* Na2S (disodium sulfide) (space group No. 194): hybrid DFT (HSE06) computed direct band gap 2.75 eV, computed Eg^SOC 2.75 eV